formula; functional; remark; result
amorphous Ca60Al40; r2SCAN; "a learned potential made the glass; this method failed its lab check"; κ_total(600 K) 6.85 W/m-K
Zr51La20Ta19Cu10 metallic glass (at.%); r2SCAN; "a learned potential made the glass; the alloy has partly unmixed; this method failed its lab check"; κ_total(600 K) 10.8 W/m-K
Ta38Ti37Ni25 metallic glass (at.%); r2SCAN; "a learned potential made the glass; this method failed its lab check"; "κ_total(100 K) 1.89 W/m-K; κ_total(150 K) 2.69 W/m-K; κ_total(200 K) 3.46 W/m-K; κ_total(250 K) 4.22 W/m-K; κ_total(400 K) 6.54 W/m-K; κ_total(500 K) 8.12 W/m-K"
W48Zr38Al14 metallic glass (at.%); r2SCAN; "a learned potential made the glass; this method failed its lab check"; "κ_total(100 K) 1.91 W/m-K; κ_total(150 K) 2.73 W/m-K; κ_total(200 K) 3.52 W/m-K; κ_total(250 K) 4.31 W/m-K; κ_total(400 K) 6.70 W/m-K; κ_total(500 K) 8.30 W/m-K"
Zr63Al22Cu15 metallic glass (at.%); r2SCAN; "a learned potential made the glass; this method failed its lab check"; κ_total(600 K) 9.05 W/m-K
Cu75La25 metallic glass; r2SCAN; "a learned potential made the glass; this method failed its lab check"; κ_total(600 K) 11.3 W/m-K
W57Mo12B31 metallic glass (at.%); r2SCAN; "a learned potential made the glass; this method failed its lab check"; "κ_total(100 K) 1.98 W/m-K; κ_total(150 K) 2.82 W/m-K; κ_total(200 K) 3.62 W/m-K; κ_total(250 K) 4.42 W/m-K; κ_total(400 K) 6.83 W/m-K; κ_total(500 K) 8.47 W/m-K"
amorphous W70B17Si13; r2SCAN; "a learned potential made the glass; this method failed its lab check"; "κ_total(100 K) 1.92 W/m-K; κ_total(150 K) 2.71 W/m-K; κ_total(200 K) 3.46 W/m-K; κ_total(250 K) 4.19 W/m-K; κ_total(400 K) 6.36 W/m-K; κ_total(500 K) 7.84 W/m-K"